Crystal, Symmetry, Method, Electron occupation of the 4p subshell per rubidium atom, Occupied Rb 4p band centre relative to EF [eV], Electron occupation of the 3d subshell per chromium atom, Occupied Cr 3d band centre relative to EF [eV], Electron occupation of the 2p subshell per fluorine atom, Occupied F 2p band centre relative to EF [eV]
RbCr3F9, "P6/mmm, hexagonal", r²SCAN+U, 6.0, -12.47, 3.9, -4.35, 5.6, -7.01